Simulation summary

crystal  symmetry  method  crystal density [g/cc]  average nearest-neighbor distance [Å]  a-axis lattice constant [Å]  length of lattice vector b [Å]  c lattice constant [Å]  mean separation ⟨d⟩ between titanium and its 6 closest neighbors [Å]
ScTi2NbC4  Imma, orthorhombic  r2SCAN  5.348  2.193  6.274  8.859  6.292  2.196